| Formula | Symmetry | System | Method | Remark | Result |
|---|---|---|---|---|---|
| WCa2SeO8 | P2/c, no. 13 | - | PBEsol | - | electron effective mass 1.08 mₑ |
| Ir2Mo | Pnma, no. 62 | (100) surface, 4.8 Å thick film | r2SCAN+SOC | - | average DOS within approximately ±0.2 eV of the Fermi level 1.026 states/eV per atom |
| WMoS3Se | - | sheet | BLYP | doubtful | valence band maximum below the vacuum level 5.64 eV |
| In2AuCu3Ir2Sc8 | Pm, no. 6 | - | r2SCAN | - | calculated electronic band gap 0.00 eV |